Q: What does RPBE//rev-vdW-DF2 give for the elementary step (CH3)2NNH2* → CH3N(CH2)NH2* + H* on F-covered Mo(110) with 10.7 preadsorbed F atoms per nm² (in-plane cell area 1.12 nm²) (remark: the layer has a lower arrangement that the search missed; the barrier may be too high, as the path starts above the reactants' lowest state; the layer rearranges into a higher form than its reference, and a lower one may exist; any barrier to entering the layer is left out)?
A: The energy of the transition state relative to the gas-phase reactant is 0.12 eV.

Task: estimate the optB88-vdW//rev-vdW-DF2 result for the reaction Ir(acac)3* → Ir(CH3C(O)CC(CH3)O)(acac)2* + H* on Ir(211) precovered with 1.1 acac per nm² (1.82 nm² cell, acac: acetylacetonate) (remark: the same calculation in rev-vdW-DF2 missed its lab check on clean surfaces' barriers; any barrier to entering the layer is left out).
Answer: energy of the transition state relative to the gas-phase reactant -1.88 eV

Q: What does rev-vdW-DF2 give for the conversion of Ru(acac)2(CO)2* to co-adsorbed Ru(acac)(CO)2* and acac* on Ru(0001) covered beforehand with 5.0 O per nm² (1.59 nm² cell, acac: acetylacetonate) (remark: this method missed its lab check on clean surfaces' barriers; a lower path may have been missed; any barrier to entering the layer is left out; DFT didn't follow the whole path)?
A: The energy of the transition state relative to the gas-phase reactant is -1.90 eV.

Task: estimate the RPBE//rev-vdW-DF2 result for the reaction Ni(CH2CHCH2)(Cp)* → Ni(cyclo[CCHCHCHCH])(CH2CHCH2)* + H* on Ni/Si-terminated NiSi(111) precovered with 7.8 Ni per nm² (1.16 nm² cell).
Answer: energy of the transition state relative to the gas-phase reactant -0.72 eV

Task: estimate the optB88-vdW//rev-vdW-DF2 result for the RuCl4* → RuCl3* + Cl* step on Al-terminated RuAl(100) at a C2H5 precoverage of 4.7 nm⁻² (in-plane cell area 1.07 nm²) (remark: the same calculation in rev-vdW-DF2 missed its lab check on clean surfaces' barriers; the barrier may be too high, as the path starts above the reactants' lowest state; the layer rearranges into a higher form than its reference, and a lower one may exist).
Answer: energy of the transition state relative to the gas-phase reactant -3.88 eV and energy of the transition state less that on the clean surface, both relative to the gas 2.59 eV

Q: What does RPBE//rev-vdW-DF2 give for the surface reaction AlI3(ads) → AlI2(ads) + I(ads) on Al/Ni-terminated NiAl(110) initially covered with PF3 at 3.2 per nm² (in-plane cell area 0.94 nm²) (remark: the saddle has no imaginary mode on a rigid slab; the layer rearranges into a higher form than its reference, and a lower one may exist; any barrier to entering the layer is left out; an earlier saddle may be higher)?
A: The energy of the transition state relative to the gas-phase reactant is 0.91 eV.

Q: What does rev-vdW-DF2 give for Br loss from MoO2Br2* to form MoO2Br* and Br* on the Si-terminated (112) facet of tetragonal-phase MoSi2 already carrying 16.9 Si adatoms per nm² (in-plane cell area 1.24 nm²) (remark: this method missed its lab check on clean surfaces' barriers; the layer has a lower arrangement that the search missed; the surface itself rearranges; counts from the reactant's rearranged layer; the top may be too high, as its layer is in a higher form than the reactant's)?
A: The energy of the transition state relative to the gas-phase reactant is -2.35 eV and the energy of the transition state less that on the clean surface, both relative to the gas is 0.58 eV.

Task: estimate the RPBE//rev-vdW-DF2 result for the SiH3Cl* → SiH2Cl* + H* step on PtSi(011) with Si termination, axes b < a < c, and 6.3 Cl per nm² preadsorbed (in-plane cell area 1.58 nm²).
Answer: energy of the transition state relative to the gas-phase reactant 1.60 eV

Task: estimate the RPBE//rev-vdW-DF2 result for the reaction Ti(C6H6)2* → Ti(cyclo[CCHCHCHCHCH])(C6H6)* + H* on Si-terminated C54-TiSi2(111) precovered with 13.2 H per nm² (in-plane cell area 1.82 nm²) (remark: the layer has a lower arrangement that the search missed; the surface itself rearranges; counts from the reactant's rearranged layer; the search may have missed a lower arrangement of the layer; may include a further rebuilding of the surface; any barrier to entering the layer is left out).
Answer: energy of the transition state relative to the gas-phase reactant 1.60 eV

Q: What does RPBE//rev-vdW-DF2 give for the elementary step RhCl(PF3)2* → Rh(PF3)2* + Cl* on Al-covered Rh(211) with 5.6 preadsorbed Al atoms per nm² (in-plane cell area 1.78 nm²)?
A: The energy of the transition state relative to the gas-phase reactant is -2.15 eV.

Q: What does rev-vdW-DF2 give for the reaction Cu(dmap)2* → Cu(CH3N(CH3)CH2CH(CH2)O)(dmap)* + H* on Al-terminated θ-CuAl2(001) precovered with 16.4 H per nm² (1.83 nm² cell, dmap: 1-dimethylamino-2-propoxide) (remark: this method missed its lab check on clean surfaces' barriers; the barrier may be far too high, as the path may not begin at the reactant's lowest pose; the surface itself rearranges; the layer rearranges into a higher form than its reference, and a lower one may exist; may include a further rebuilding of the surface)?
A: The energy of the transition state relative to the gas-phase reactant is -0.18 eV and the energy of the transition state less that on the clean surface, both relative to the gas is 2.81 eV.

Task: estimate the RPBE//rev-vdW-DF2 result for the reaction SiH3N(CH3)2* → N(CH3)2* + SiH3* on Si-terminated MnP-type RhSi(011) (axes b < a < c) precovered with 7.6 Cl per nm² (in-plane cell area 1.58 nm²) (remark: any barrier to entering the layer is left out).
Answer: energy of the transition state relative to the gas-phase reactant 1.81 eV

Q: What does r²SCAN+rVV10//rev-vdW-DF2 give for the reaction TaCl5* → TaCl4* + Cl* on Al-terminated Al3Ta(110) precovered with 7.2 Cl per nm² (1.4 nm² cell) (remark: the same calculation in rev-vdW-DF2 missed its lab check on clean surfaces' barriers; the barrier may be far too high, as the path may not begin at the reactant's lowest pose; the surface itself rearranges; counts from the reactant's rearranged layer; may include a further rebuilding of the surface; DFT didn't follow the whole path)?
A: The energy of the transition state relative to the gas-phase reactant is 0.58 eV.

Q: What does RPBE//rev-vdW-DF2 give for the reaction AlH3(N(CH3)3)* → AlH2(N(CH3)3)* + H* on Al/Sc-terminated Al3Sc(111) precovered with 2.5 Me-amd per nm² (2.03 nm² cell, Me-amd: N,N'-dimethylacetamidinate) (remark: the layer rearranges into a higher form than its reference, and a lower one may exist)?
A: The energy of the transition state relative to the gas-phase reactant is 0.31 eV.